Computed values

| compound | system | functional | remark | A_iso(¹³C) [MHz] | dipolar ¹³C hyperfine coupling constant T (A∥ = a_iso + 2T) [MHz] | Voronoi atomic spin population ρ [electrons] | local s-channel spin population (PAW-sphere projection) [electrons] | l = 1 component of the spin population in the atom's PAW sphere [electrons] |
|---|---|---|---|---|---|---|---|---|
| 4H-CSi | (Cl_C–P_C) defect complex, 4H polytype, charge -1, spin 1/2, on the hexagonal site of C and the quasi-cubic site of C, about C1 symmetry, nucleus: C with 4 Si at 1.84 to 1.89 Å, 1.84 Å from the atom with the most spin | hybrid DFT (HSE06) | probably depends on the cell's size | 22.6 | 1.92 | 0.028 | 0.003 | 0.005 |